DFT results

Calculations on Ba2Eu(AsO4)2 (R-3m) with r2SCAN shifted to the HSE06 gap yield a calculated onset above band gap of 1.04 eV, an onset of direct absorption at 10 per μm of 8.10 eV, a direct absorption at 589 nm of 0.00 per μm and an efficiency of an ideal solar cell 0.5 μm thick by direct absorption of 1.3 %. With r2SCAN+rVV10 shifted to the HSE06 gap, we obtain for C<sub>10</sub>H<sub>16</sub>Cl<sub>4</sub>CuN<sub>2</sub> (P1, #1) a refractive index at long wavelengths of 1.68, an electronic permittivity of 2.84, a refractive index at 589 nm of 1.72, a birefringence at long wavelengths of 0.025, a birefringence at 589 nm of 0.028 and a Abbe number of 23.